Simulation summary

[DD-PBE0] Cl_O defect in a-In-Ga-O (In/Ga = 3/1), at an O site originally bonded to Ga at 1.97 Å, In at 2.12 Å, In at 2.19 Å, In at 2.32 Å (remark: a learned potential made the glass; not checked against measurements; one site in one model; includes a lasting rearrangement of the glass): transition level below conduction band (+1/-1) = -0.50 eV
[ωB97M-V/C-PCM//B3LYP-D4] process HF + Si(OH)3(OP(O)(OH)2) → P(O)F(OH)2 + Si(OH)4 in the aqueous phase, undissociated molecules at 1 mol/L in pure water, no explicit solvent (remark: checked against only a few measurements): Gibbs energy of reaction at 25 °C = -10.0 kJ/mol
[r2SCAN] amorphous InGaZnO4 of low density (4.75 g/cm³), Zn atom (bonded to 4 O; 3.49 Å from the defect) at an O vacancy holding two H (charge +2; as one H on metal and a hydroxyl; the missing O was bonded to 2 In, 1 Ga and 1 Zn; nearest metals Ga at 1.9 Å, In at 2.2 Å, In at 2.6 Å, Zn at 2.6 Å and Zn at 3.5 Å) (remark: such values missed their lab check; a learned potential made the glass; the sign means little, as η is near 1): quadrupole coupling C_Q of ⁶⁷Zn = -17.9 MHz, field-gradient asymmetry η = 0.93
[PBEsol] BaCuN (C2/c), r2SCAN structure, axes b < c < a (remark: its Fermi surface is small, so slight doping could change this greatly; it has a gap, or nearly one, in some functional, so may be no metal): mean Fermi velocity = 2.09 ×10⁵ m/s
[r2SCAN+rVV10] InF3(01-12) facet, top In atom (originally bonded to 6 F) carrying 2 CH3 (the surface has 2 F fewer), 1.17 nm² cell (remark: a state may be metastable): Bader charge of the In atom = 1.84 e, total Bader charge of the ligands = -0.55 e, outward displacement of the In atom = 0.38 Å, length of the In atom's shortest bond to the surface = 2.10 Å, number of the In atom's remaining bonds to the surface = 4
[r2SCAN+rVV10] P42/nmc-phase ZrO2 whose cation sites are 6.25% Co and whose O sites are 3.12% vacant, the vacancies compensating the dopant, stress-free, one quasi-random Zr30Co2O62 cell: mean Bader charge of Co = 1.38 e, mean Bader charge of Zr = 2.69 e, mean Bader charge of O = -1.35 e
[LDA] monolayer SnS in the SnS-type structure, in a form with the polar displacement turned along the zigzag axis, on the polar form's lattice (remark: not checked against measurements): energy relative to the polar form = 0.73 meV per 4-atom cell
[rev-vdW-DF2 on r2SCAN+rVV10 geometries] single Mn atom on free-standing ML 1H-MoSe2 with one empty Se column (remark: not checked against measurements; the top is a crossing of two electronic states; assumes that the spin changes freely): barrier to pass through the sheet from where it lands = 1.80 eV